Simulation summary

Compound & Symmetry & System & observed & Theory & Calculated band gap E$_{g}$ [eV] \\
\hline
LiNa$_{2}$SbI$_{6}$ & P4/m & - & - & HSE06@PBE & 0.62 \\
BaCl2 & Pnma & -2.4% biaxial strain in the (001) plane & - & PBEsol & 4.68 \\
gallium aluminum arsenide (Ga$_{3}$AlAs$_{4}$) & Pmm2 & +2% biaxial strain in the (100) plane, other dimensions held & Ga0.75Al0.25As (alloy, F-43m): band gap = 1.81 eV (film, 300 K, direct, reflectivity) & HSE06@PBE & 1.16 \\
L10 NiZn & P4/mmm & +0.5% uniaxial strain along [110] & - & WC & 0.00 \\